Calculated properties

Q: What does r²SCAN give for Mo2Os7C (P-6m2)?
A: The atomic volume is 13.5 Å³ per atom.